Calculated properties

Crystal & Space group & Theory & Net moment [μB/atom] \\
\hline
monoclinic MnNi$_3$F$_8$ & P2/m & LAK & 0.2 \\